First-principles data

Calculations on GaZrMoO$_{6}$ (space group P4$_{2}$nm, #102) with r2SCAN+U yield a gap slope with pressure of -0.5 meV/GPa, a calculated gap slope with log volume of 0.12 eV, a calculated least direct gap slope with log volume of 0.19 eV, a log moment slope with log volume of 0.43 and a hydrostatic bulk modulus of 224 GPa.
Calculations on Sr5Cu2O8 (space group I4/mmm) with DFT-r2SCAN yield a gap slope with pressure of 12.0 meV/GPa, a calculated gap slope with log volume of -1.27 eV, a calculated least direct gap slope with log volume of -1.27 eV and a hydrostatic bulk modulus of 106 GPa.